First-principles data

[HSE06] (100) GaAg2CaS4 surface in I-42m, #121, thickness t = 13.6 Å: work function = 6.69 eV
[TM] BaAu12 in C2/m: density of states within about 0.4 eV of the Fermi level = 0.255 states/eV per atom
[optB88-vdW] La4SbAs2Te in P2/m, #10, Se incorporated on the Te sublattice, sublattice concentration 1/4 (remark: doubtful: it includes the strain energy of another functional's geometry): substitution energy = -0.70 eV
[AM05] Ge11SiC4 in Pm, #6, neutral Ge vacancy defect (site 7 of 11), 48-atom supercell, referenced to the pure elements (remark: doubtful: it includes the strain energy of another functional's geometry): formation energy = -0.15 eV
[HISS] Bi5Sb7, (010) film, about 13 Å thick ({11-20} on the underlying hexagonal axes): calculated band gap = 0.36 eV
[r2SCAN] (100) TiIn2O3 surface in Pnma, #62, thickness t = 12.0 Å: ionization energy = 4.62 eV
[vdW-DF-cx] Zn3Cu4Mg in P4/mmm, #123, In incorporated on the Zn sublattice (site 3 of 3), sublattice concentration 1/12 (remark: doubtful: it includes the strain energy of another functional's geometry): substitution energy = 0.57 eV
[r²SCAN+SOC] Zn3Ir2Ca3 in Cmcm, #63 (remark: doubtful: it includes the strain energy of another functional's geometry): formation energy = -0.41 eV per atom
[PBEsol] Ir2Ca3Si4 in C2/m, #12, neutral antisite Ir on the Si sublattice (next to 3 Ir), 27-atom supercell, referenced to the pure elements: formation energy = 2.18 eV
[SCAN0] VMg2O3 in C2/m, #12, neutral antisite Mg on the vanadium sublattice, supercell of 48 atoms (remark: doubtful: the run may have ended in a false, metastable or unconverged electronic or spin state): calculated widest gap near the Fermi level = 4.269 eV, calculated gap between filled and empty levels = 4.269 eV, net spin moment of the cell = 1 μB
[r2SCAN] GeSi4C2 in Cm, #8, neutral Si vacancy defect (site 7 of 8), supercell of 42 atoms: density of states within about 0.4 eV of the Fermi level = 0.149 states/eV per atom
[HSEsol] (101) CuRu2Ti3 surface in P4/mmm, #123, thickness t = 8.7 Å (remark: doubtful: it includes the strain energy of another functional's geometry): surface energy = 2.89 J/m²